First-principles data

Compound	Symmetry	System	Theory	Remark	Surface energy σ [J/m2]
InAlAsBi	R3m	(11-20) surface, 20.1 Å film	RPBE	doubtful: it includes the strain energy of another functional's geometry	0.3
(0 0 1)-oriented ThRu2B2 surface	Fddd, orthorhombic	10.0 Å thin film	PET-MAD-S 1.6 (machine-learned potential)	-	2.2
(1 0 0)-oriented GaAl2 surface	C2/m, monoclinic	14.1 Å thin film	SevenNet-l3i5 (machine-learned potential)	-	0.4
(0 0 1)-oriented AlPO4 surface	P2_1, monoclinic	4.5 Å thin film	PBE+D3	doubtful: it includes the strain energy of another functional's geometry	0.5